First-principles data

(001)-oriented tetragonal MoCo₈ surface (I4/mmm), 5.2 Å film / EAM (force field) / surface energy γ: 2.0 J/m2
Ru4Rh3 (P63/m) / PET-OMat-S (machine-learned potential) / elastic stiffness coefficient c44: 115.3 GPa / Hill-averaged Poisson ratio: 0.280 / polycrystalline longitudinal sound velocity: 6.159 km/s / polycrystalline shear wave velocity: 3.406 km/s / θD from elastic constants: 470.1 K
monoclinic Ti₂ZrMoSe₃S₅ (Cm) / HSE06 (remark: doubtful: it includes the strain energy of another functional's geometry) / Ti₂ZrMoSe₈–Ti₂ZrMoS₈ mixing energy (C2/m endmembers as reference): -0.841 meV atom⁻¹
(112̄0)-oriented trigonal Rb₂NaIrCl₆ surface (P3̄m1), 14.0 Å film / HSEsol / electron affinity χ: 3.0 eV
monoclinic PdPtIn₂F₁₂ (C2/m) / r2SCAN+D3(BJ) (remark: doubtful: the gap is so narrow that the bands may be crossed or inverted) / computed band gap: 0.1 eV
post-perovskite MgGeO₃ (Cmcm), iron dopant on a germanium site, 25% Fe / LDA+U / total spin moment ms of the cell: 4 Bohr magnetons / largest atomic spin magnetic moment: 3.501 Bohr magnetons
alpha-Ga₂O₃, hafnium dopant on a gallium site, 3.57% Hf / r2SCAN / a-axis lattice constant: 5.021 Å / lattice constant c: 13.53 Å / mean dopant–neighbour distance over the 6 closest atoms: 2.076 Å / change in cell volume per atom: 2.135 %
MgMnSi (P4/nmm), (100) surface, 5.7 Å film / HSEsol / N(E) within ~0.2 eV of EF: 0.307 states/eV per atom / electron spin polarization in an energy window around EF: 10.72 %
V2Ti2O7 (C2/m) / r2SCAN / largest atomic spin magnetic moment: 1.628 Bohr magnetons
(010)-oriented monoclinic Ga₄BNP₄ surface (Cm), 7.2 Å film / WC / E_vac − E_VBM: 5.1 eV
Y2Cu8AlGa3 (P-4m2) / r2SCAN / formation energy per atom: -0.3 eV atom⁻¹
monoclinic La₄IrPdTe₂ (P2/m), neutral carbon in an interstitial position, 32-atom cell / vdW-DF2 / N(E) within ~0.4 eV of EF: 0.601 states/eV per atom
LaVO4 (I41/a), (001) surface, 11.9 Å film / r2SCAN / E_vac − E_VBM: 7.1 eV
tetragonal HfMoGa₆ (P4/mmm), titanium dopant on a hafnium site, 1 in 4 / BEEF-vdW / N(E) within ~0.4 eV of EF: 0.422 states/eV per atom
GeSiO4 (P-421m), neutral Ge vacancy, 24-atom cell / PBEsol+D3 (remark: doubtful: the moment doesn't fit the electron count, so bands are partly filled on this k-mesh) / computed widest band gap in the vicinity of the Fermi level: 3.149 eV / computed energy gap between occupied and unoccupied states: 0.000 eV
monoclinic AgInTeSe (P2₁) / LDA (remark: doubtful: it includes the strain energy of another functional's geometry) / AgInTe₂–AgInSe₂ mixing energy (P21 endmembers as reference): 7.270 meV atom⁻¹
(112̄0)-oriented rhombohedral MnFeNi₂ surface (R3m), 6.1 Å film / r2SCAN / N(E) within ~0.2 eV of EF: 0.763 states/eV per atom / electron spin polarization in an energy window around EF: -68.17 % / largest atomic spin magnetic moment: 4.141 Bohr magnetons
hexagonal Ti₅Sn₃O (P6₃/mcm) / r2SCAN+D3(BJ)-ATM / N(E) within ~0.4 eV of EF: 0.654 states/eV per atom
(100)-oriented tetragonal TmFe₂Si₂ surface (I4/mmm), 3.9 Å film / LDA+U / electron spin polarization in an energy window around EF: -47.85 % / largest atomic spin magnetic moment: 1.375 Bohr magnetons
monoclinic AlNbO₄, iron dopant on an aluminum site, 25% Fe / mTASK / total spin moment ms of the cell: 5 Bohr magnetons / largest atomic spin magnetic moment: 4.299 Bohr magnetons
(100)-oriented tetragonal YPt₂Cu surface (I4/mmm), 6.1 Å film / r2SCAN / surface energy γ: 1.6 J/m2
(111)-oriented cubic Mg₂Sc₆O surface (Fm3̄m), 10.4 Å film / r2SCAN / average distance from each atom to its closest neighbor: 2.432 Å / geometric slab thickness excluding atomic radii: 7.885 Å / minimum nearest-neighbour distance: 2.184 Å
monoclinic SrPbCdO₂Cl₂ (Cm), iodine dopant on a chlorine site (next to 2 Cd and 2 Sr), 1 in 8 / r2SCAN+rVV10 / substitution energy E_sub: 1.1 eV
tetragonal Ir₂NiO₆ (P4₂/mnm) / HSE06 / magnetic moment per atom: 0.2 Bohr magnetons per atom